First-principles data

Calculations on parallel-stacked bilayer WS<sub>2</sub> at the midpoint of the sliding path from AbA BcB to AbA CaC (biaxial strain ε = +4%, site order: bottom to top, uppercase = anion) with HSE06-D3(BJ) on r²SCAN+rVV10 geometries (remark: not checked against measurements; sensitive to the layer spacing, which this method didn't relax) yield an energy relative to AbA BcB stacking of 27.49 meV per unit cell.
With r²SCAN+rVV10, we obtain for a bilayer of WSSe (Se-W-S from the bottom) on MoSSe (S-Mo-Se from the bottom) in AbA AbA stacking (sites lettered from the bottom, anions in capitals, strained to a common lattice) (remark: not checked against measurements) an energy relative to AbA BcB stacking of 62.88 meV per unit cell, an interlayer spacing between the facing atomic planes of 3.880 Å and an electrostatic potential step (vacuum above minus below) of 39.7 mV.
Calculations on parallel-stacked bilayer MoSe<sub>2</sub> at the midpoint of the sliding path from AbA BcB to AbA CaC (biaxial strain ε = +2%, site order: bottom to top, uppercase = anion) with r²SCAN+rVV10 (remark: not checked against measurements) yield an energy relative to AbA BcB stacking of 16.60 meV per unit cell and an interlayer spacing between the facing atomic planes of 3.337 Å.
With optB86b-vdW, we obtain for a parallel bilayer of MoSe2 on WSe2 midway between AbA BcB and AbA CaC stacking (stacking order: bottom → top, anions: uppercase, in-plane lattices: strained to match) (remark: not checked against measurements; sensitive to the choice of valence shells) an energy relative to AbA BcB stacking of 16.83 meV per unit cell and an interlayer spacing between the facing atomic planes of 3.303 Å.
Calculations on a bilayer of MoSSe (Se-Mo-S from the bottom) on WSe2 in AbA AbA stacking (stacking order: bottom → top, anions: uppercase, in-plane lattices: strained to match) with rev-vdW-DF2 (remark: not checked against measurements; sensitive to the choice of valence shells) yield an energy relative to AbA BcB stacking of 70.74 meV per unit cell and an interlayer spacing between the facing atomic planes of 3.796 Å.
With rev-vdW-DF2, we obtain for a bilayer of H-WSTe (S-W-Te from the bottom) on WSe2 in AbA AbA stacking (stacking order: bottom → top, anions: uppercase, in-plane lattices: strained to match) (remark: not checked against measurements; sensitive to the choice of valence shells) an energy relative to AbA BcB stacking of 83.77 meV per unit cell and an interlayer spacing between the facing atomic planes of 3.694 Å.
Calculations on a bilayer of MoSSe (S-Mo-Se from the bottom) with its upper layer shifted 5/6 of the cell's long diagonal from AbA AbA stacking (sites lettered from the bottom, anions in capitals, AbA BcB is at 1/3) with r²SCAN+rVV10 (remark: not checked against measurements) yield an energy relative to AbA BcB stacking of 47.33 meV per unit cell, an interlayer spacing between the facing atomic planes of 3.532 Å and an electrostatic potential step (vacuum above minus below) of 1418.0 mV.
Calculations on parallel-stacked bilayer WSe<sub>2</sub> at the midpoint of the sliding path from AbA BcB to AbA CaC (biaxial strain ε = -1%, site order: bottom to top, uppercase = anion) with r²SCAN+rVV10 (remark: not checked against measurements) yield an energy relative to AbA BcB stacking of 13.75 meV per unit cell and an interlayer spacing between the facing atomic planes of 3.396 Å.
With HSE06-D3(BJ) on r²SCAN+rVV10 geometries, we obtain for a parallel bilayer of H-MoTe2 midway between AbA BcB and AbA CaC stacking (at +4% biaxial strain, sites lettered from the bottom, anions in capitals) (remark: not checked against measurements; sensitive to the layer spacing, which this method didn't relax) an energy relative to AbA BcB stacking of 48.12 meV per unit cell.
With rev-vdW-DF2, we obtain for a bilayer of H-WSTe (S-W-Te from the bottom) on MoSe2 in AbA AbA stacking (stacking order: bottom → top, anions: uppercase, in-plane lattices: strained to match) (remark: not checked against measurements; sensitive to the choice of valence shells) an energy relative to AbA BcB stacking of 84.53 meV per unit cell and an interlayer spacing between the facing atomic planes of 3.691 Å.
With RPA@PBEsol on r²SCAN+rVV10 geometries, we obtain for a bilayer of WSSe (Se-W-S from the bottom) on WSe2 midway between AbA BcB and AbA CaC stacking (stacking order: bottom → top, anions: uppercase, in-plane lattices: strained to match) (remark: not checked against measurements; sensitive to the layer spacing, which this method didn't relax) an energy relative to AbA BcB stacking of 13.96 meV per unit cell.
Calculations on a parallel bilayer of WS2 on MoS2 in AbA AbA stacking (stacking order: bottom → top, anions: uppercase, in-plane lattices: strained to match) with optB86b-vdW (remark: not checked against measurements; sensitive to the choice of valence shells) yield an energy relative to AbA BcB stacking of 66.86 meV per unit cell and an interlayer spacing between the facing atomic planes of 3.645 Å.
Calculations on parallel-stacked bilayer MoS<sub>2</sub> at the midpoint of the sliding path from AbA BcB to AbA CaC (stacking notation starts at the bottom, capitals mark anions) with rev-vdW-DF2 in Quantum ESPRESSO on VASP's geometries (remark: not checked against measurements; sensitive to the choice of valence shells) yield an energy relative to AbA BcB stacking of 15.75 meV per unit cell.